First-principles data

DFT (r2SCAN) predicts that ZnCr₂TeSe₃ (Imm2) has a largest site-resolved magnetic moment of 2.94 μ_B, a μ_0M_s of 0.00 T and a min(E_non-FM) − E_FM of -3 meV per magnetic atom.